First-principles data

We ran TASK on Al2BP3 [P3m1, trigonal] ((0001) in-plane biaxial strain of -1.5%, no out-of-plane cell relaxation) and found that its calculated smallest direct gap is 2.070 eV.

When Hf2Ta2CN3 [P3m1, trigonal] is calculated with r2SCAN+SOC, the energy of formation is -1.35 eV per atom.